Simulation summary

Formula; Symmetry; System; measured; Method; Remark; Result
rocksalt titanium mononitride; -; (001) surface plane, 4.3 Å thick film; -; PBE+rVV10L; -; density of states within about 0.2 eV of the Fermi energy 0.589 states/eV per atom
ZrHf3Cu2; Cm; -; -; PBEsol; -; "theoretical density 11.36 g/cm^3; ⟨d_NN⟩ 2.616 Å; unit cell dimension a 10.40 Å; length of lattice vector b 3.189 Å; length of lattice vector c 7.987 Å; conventional-cell β 123.7 °"
GaIn; Pm-3m; (110) surface plane, 10.0 Å thick film; -; LDA (VWN); -; density of states within about 0.2 eV of the Fermi energy 0.463 states/eV per atom
Zr8C3N5; Cm; -; -; PET-OMat-S (machine-learned potential); -; E_form -1.52 eV/atom
FeCo2Si; Fm-3m; -; -; PBE; doubtful; "density of states within about 0.4 eV of the Fermi energy 0.720 states/eV per atom; spin polarisation in the vicinity of the Fermi level -45.06 %"
CuPt-ordered In2PAs; R3m; neutral P self-interstitial (P(i)), 28-atom supercell; -; PBEsol; -; "calculated largest energy gap near the Fermi level 0.286 eV; calculated E_gap (HOMO-LUMO) 0.000 eV"
Mo2Nb; P-3m1; (0001) surface plane, 8.4 Å thick film; -; PBE; -; surface energy per unit area 3.10 J/m^2
ε-iron monosilicide; -; P incorporated on the Si sublattice (P(Si)), with 25% phosphorus; -; PBE; -; "net spin magnetic moment per cell 1 μB; maximum spin magnetic moment on a single atom 0.295 μB"
BiSrO2Cl; Cmcm; (100) surface plane, 5.7 Å thick film; -; PBEsol; -; ionization energy 6.11 eV
ZnMgO2; P3m1; (11-20) surface plane, 6.6 Å thick film; -; PBE; -; "⟨d_NN⟩ 1.926 Å; film thickness measured between the outermost atomic centers 5.035 Å; separation of the closest pair of atoms 1.886 Å"
RuMo; P-6m2; (11-20) surface plane, 5.5 Å thick film; -; PBE; -; WF 4.34 eV
Al2GaLi3O6; C2/m; neutral vacancy on the Li sublattice (V(Li)) (site 1 of 2), 36-atom cell, μ_i = μ_i(pure element); -; SevenNet-0 (machine-learned potential); -; defect formation enthalpy ΔH_f 4.04 eV
SnGeSi10; Cm; -; -; GFN1-xTB (tight binding); -; V/N 22.8 Å³/atom
CaCl2; Fm-3m; (111) surface, 11.5 Å film; bulk CaCl2 (Pnnm): band gap = 10.5 eV (single crystal, XPS and quantum yield); r²SCAN; -; calculated direct gap E_g,dir 5.676 eV
FeLiN; P63mc; (11-20) surface plane, 5.9 Å thick film; -; PBEsol; doubtful; WF 3.26 eV
vanadium diboride; -; (11-20) surface slab, about 8 Å thick, with tantalum in place of the outermost vanadium; -; PBE; -; density of states within about 0.2 eV of the Fermi energy 0.258 states/eV per atom